Computed values

Task: estimate the DFT-PBE result for the (100) face of α-RbAlF$_{4}$ in P4/mbm, tetragonal (5.2 Å film).
Answer: ionization potential 7.42 eV

Task: estimate the DFT (LDA) result for the (110) face of cubic GaP (9.6 Å film).
Answer: ionization potential 5.42 eV
In the lab, it shows an ionisation energy of 5.98 eV (single crystal, (110) face, 1x1 surface).

Task: estimate the DFT-PBEsol result for the (100) face of orthorhombic ordered Ge$_{0.5}$Si$_{0.5}$O$_{2}$ in Pmn2$_{1}$, orthorhombic (4.2 Å film).
Answer: ionization potential 7.26 eV

Q: What does DFT-PBE give for the (010) face of γ-AlH$_{3}$ (7.3 Å film) (remark: doubtful: the cells may differ in a second way, such as a distortion that only some of them made, so their differences needn't come from the stated change)?
A: The ionization potential is 7.06 eV.